Compound & Symmetry & Case & Theory & Remark & Surface energy [J/m2] \\
\hline
In4AlP2As3 & Cm, no. 8 & (010)-oriented surface, t_film = 8.4 Å & DFT-PBEsol & - & 0.64 \\
Np2Rh2In & P4/mbm, no. 127 & (100)-oriented surface, t_film = 11.2 Å & PBEsol+D3(BJ)-ATM & doubtful: it includes the strain energy of another functional's geometry & 2.37 \\
Hf2Te3 & P21/m, no. 11 & (100)-oriented surface, t_film = 13.9 Å & DFT-PBEsol & - & 0.69 \\
Mg5Cu & P-62m, no. 189 & (10-10)-oriented surface, t_film = 13.8 Å & DFT (LDA) & doubtful: it includes the strain energy of another functional's geometry & 0.88 \\